Simulation summary

| crystal | case | theory | remark | number of free electrons per dopant | calculated band gap of the undoped host [eV] |
|---|---|---|---|---|---|
| Bi-doped Si<sub>3</sub>Ge (P-4m2, 3.12% of Ge sites substituted, 3.8×10²⁰ cm⁻³) | chemically ordered alloy, periodic neutral impurities, r2SCAN lattice of the undoped host, spin-orbit coupling neglected | HSE06 on r2SCAN geometries | not checked against measurements | 1 | 0.905 |